| Crystal | Symmetry | System | Method | Remark | Result |
|---|---|---|---|---|---|
| amorphous phase of In-Ga-Zn-O with 1:3:2 cation stoichiometry | - | O atom (bonded to 1 In, 1 Ga and 1 Zn; 3.75 Å from the defect) at an O vacancy (charge +2; the missing O was bonded to 2 Ga and 1 Zn; nearest metals Ga at 1.9 Å, Zn at 2.1 Å, Ga at 2.6 Å, Ga at 3.2 Å and Zn at 3.3 Å) | r2SCAN meta-GGA | not checked against measurements; a learned potential made the glass; without the cell's charged background, about 0.2 eV higher per unit of positive charge; with the core hole its sign may differ | initial-state O 1s binding-energy shift (relative to its element's mean in the defect-free film) -0.20 eV; initial-state O 1s binding-energy shift (relative to the same atom without the defect) 0.26 eV |
| bixbyite indium oxide | - | Zn_In–N_O complex, charge +2, spin 1, on the In site with 6 O at a mean 2.19 Å, about C1 symmetry, nucleus: In with 5 O at 2.09 to 2.19 Å, 3.4 Å from the atom with the most spin | r²SCAN on HSE06 geometries | - | quadrupole coupling eQVzz/h of ¹¹⁵In 290 MHz; net spin on the atom (in its Voronoi cell) 0.007 electrons |
| corundum (alumina) | - | H_i–La_Al complex, charge 0, spin 1/2, about C1 symmetry, nucleus: Al with 6 O at 1.86 to 1.98 Å and 1 H at 1.90 Å, 1.9 Å from the atom with the most spin | r²SCAN on HSE06 geometries | this charge is never the stable one; the isotropic part lacks core polarization | isotropic ²⁷Al hyperfine coupling a -29.8 MHz; axial ²⁷Al hyperfine coupling b (A∥ = a + 2b) 3.07 MHz |
| fluorinated rutile SnO2(110), with 9.3 F per nm² | - | reaction Sn* + 4 F* + HI(g) → Sn vacancy + SnF3I(g) + HF(g) at a top Sn atom (originally bonded to 5 O and 1 F), 1.29 nm² cell | r²SCAN+rVV10 | this method missed its lab check on which materials etch; sensitive to the slab's thickness | overall reaction energy per atom removed 5.21 eV |
| amorphous oxide of Ga and Zn in the atomic ratio 1:2 | - | O atom (bonded to 1 Ga and 3 Zn at 1.87 to 2.15 Å) (the higher in coupling of 2 such), non-defective cell, melt-quench realization 5 | r²SCAN with semicore states | such values missed their lab check; a learned potential made the glass | quadrupole coupling C_Q of ¹⁷O 2.26 MHz |
| monoclinic hafnium oxide | #14 | Ba_Hf center | DD-RSH-CAM | a charge may not be stable | transition level above valence band (0/-1) 2.21 eV |
| tantalum | #229 | B_i center, lowest-energy site, B coordinated by 6 Ta, relative to α-rhombohedral B | RPBE on rescaled r²SCAN geometries | the same calculation in r2SCAN missed its lab check on heats of solution | solution energy (without zero-point energy) -0.02 eV |
| OH-terminated α-cristobalite SiO2(101) with 4.9 OH nm⁻² as single silanols | - | reaction O-In(acac)2* + H2O → O-In(OH)(acac)* + Hacac (co-reactant's ligand exchange; following O-H* + In(acac)3 → O-In(acac)2* + Hacac; the grafted In is bonded to one O and one OH of the surface), 1.63 nm² supercell | transition-state theory on RPBE//r²SCAN+rVV10 | r2SCAN+rVV10 missed its lab check on barriers; a higher saddle may lie on the way; a lower path may exist; the products lie above the transition state | log10 of the rate constant of crossing the barrier in s⁻¹ (from the adsorbed state, 300 °C) 8.5; log10 of the rate constant of crossing the barrier in s⁻¹ (from the adsorbed state, 400 °C) 9.1 |